DFT results

Compound, Symmetry, System, Theory, Result
tetragonal SrC2, "I4/mmm, #139", "uniaxial ε_[110] = +3%, ε⊥ = 0", GGA-PBE, strain energy Es 3.113 meV atom⁻¹; σ_uniaxial (tensile > 0) 2.277 GPa
ordered Na0.5Li0.5Mn2S4, "F-43m, #216", ε_biax = +1% in the (110) plane, GGA-PBEsol, largest on-site spin moment 2.527 Bohr magnetons; strain energy Es 0.914 meV atom⁻¹; average in-plane stress (tensile positive) 0.892 GPa